Simulation summary

| crystal | space group | functional | remark | enthalpy of mixing ΔH_mix from the R3 end members HfZrTiS6 and HfZrTiTe6 [meV/atom] |
|---|---|---|---|---|
| TiZrHfTe5S | P1, no. 1 | optB86b-vdW | doubtful: it includes the strain energy of another functional's geometry | 8.463 |